Task: estimate the DFT (r2SCAN) result for Sr2Zn3Al5 (P-4m2).
Answer: energy of formation -0.28 eV per atom

Q: What does DFT (r2SCAN) give for Ag3NbO4 (Pmn2_1)?
A: The energy of formation is -1.27 eV per atom.

Q: What does r²SCAN+rVV10 give for K3CeTm3S8 (R-3m)?
A: The energy of formation is -2.15 eV per atom.

Q: What does DFT (r2SCAN) give for La2Ga3 (Cmcm)?
A: The energy of formation is -0.77 eV per atom.

Task: estimate the DFT (r2SCAN) result for Ca2Pd6Sn (C2/m).
Answer: energy of formation -0.63 eV per atom

Task: estimate the DFT (r2SCAN) result for Y6CSe5 (C2/m).
Answer: energy of formation -1.85 eV per atom

Task: estimate the r²SCAN+rVV10 result for La4SnSeS2 (P2/m).
Answer: energy of formation -2.01 eV per atom

Task: estimate the DFT (r2SCAN) result for Ag2PbCdF6 (P2_1/c).
Answer: energy of formation -1.93 eV per atom

Q: What does r²SCAN+rVV10 give for C6H6N6S (P2_1/c)?
A: The energy of formation is 0.15 eV per atom.

Task: estimate the r²SCAN+rVV10 result for In3Ga2Bi2 (C2/m).
Answer: energy of formation 0.06 eV per atom

Task: estimate the DFT (r2SCAN) result for Na4Y3ScS8 (R-3m).
Answer: energy of formation -2.10 eV per atom

Q: What does DFT (r2SCAN) give for Nb2Co3Ge (P6_3/mmc)?
A: The energy of formation is -0.24 eV per atom.

Task: estimate the DFT (r2SCAN) result for PbCeOS2 (P4/nmm).
Answer: energy of formation -1.97 eV per atom

Task: estimate the DFT (r2SCAN) result for Ti2CuIn (I4/mmm).
Answer: energy of formation -0.19 eV per atom

Task: estimate the r²SCAN+rVV10 result for C18H18O5 (C2).
Answer: energy of formation -0.23 eV per atom

Task: estimate the r²SCAN+rVV10 result for Ag2Cu2Cl5 (P2_1/m).
Answer: energy of formation -0.68 eV per atom

Q: What does DFT (r2SCAN) give for Sr2Pd3Cu (P6_3/mmc)?
A: The energy of formation is -0.51 eV per atom.

Task: estimate the DFT (r2SCAN) result for Na2BaTa2O7 (I4/mmm).
Answer: energy of formation -2.94 eV per atom

Q: What does DFT (r2SCAN) give for AgGa3Al4 (Imm2)?
A: The energy of formation is 0.12 eV per atom.

Task: estimate the DFT (r2SCAN) result for NiPt6Ga2 (C2/m).
Answer: energy of formation -0.37 eV per atom

Task: estimate the r²SCAN+rVV10 result for Sr3GeSe4 (Pmm2).
Answer: energy of formation -1.79 eV per atom

Task: estimate the DFT (r2SCAN) result for Nb2Rh5Ga (Pbam).
Answer: energy of formation -0.65 eV per atom

Task: estimate the DFT (r2SCAN) result for InSn4 (Immm).
Answer: energy of formation 0.19 eV per atom

Q: What does DFT (r2SCAN) give for NaAlTi3O8 (Cm)?
A: The energy of formation is -3.19 eV per atom.

Task: estimate the DFT (r2SCAN) result for Mg3Pd6Cu (P21/m).
Answer: energy of formation -0.51 eV per atom

Q: What does r²SCAN+rVV10 give for C26H24CuF2N4O8 (P-1)?
A: The energy of formation is -0.36 eV per atom.

Task: estimate the r²SCAN+rVV10 result for Tl3CeBi3Se8 (R-3m).
Answer: energy of formation -0.75 eV per atom

Q: What does DFT (r2SCAN) give for Pt8Ga2As (P4/mmm)?
A: The energy of formation is -0.41 eV per atom.

Q: What does DFT (r2SCAN) give for Ba4Au3S (Pm)?
A: The energy of formation is -1.10 eV per atom.

Task: estimate the DFT (r2SCAN) result for Sc8CO3N3 (R-3m).
Answer: energy of formation -2.35 eV per atom

Q: What does r²SCAN+rVV10 give for Sr2BiGaSe5 (Cmc21)?
A: The energy of formation is -1.40 eV per atom.

Task: estimate the r²SCAN+rVV10 result for LaCeO2I2 (P4mm).
Answer: energy of formation -3.05 eV per atom